alpha-ThSi2-type LaGe2, +0.5% uniaxial strain along [001] by hybrid DFT (HSE06) -> volume 24.0 Å³/atom
FrBe2BO3F2 (No. 155), -1% biaxial strain in the (0001) plane by DFT (r2SCAN) -> lattice constant a 4.419 Å, lattice constant c 22.28 Å, density 4.466 g/cm³, mean distance to the nearest neighbour 1.626 Å, shortest distance from Fr to its first shell of neighbours 3.021 Å, longest distance from Fr to its first shell of neighbours 3.021 Å
SiGeN2O (P1) by DFT-PBEsol -> volume 12.3 Å³/atom
MgZr2Rh3 (No. 123) by PET-OMat-S (machine-learned potential) -> elastic constant C11 155.7 GPa, elastic constant C12 158.4 GPa, elastic constant C13 96.14 GPa, elastic constant C33 204.8 GPa, elastic constant C44 49.39 GPa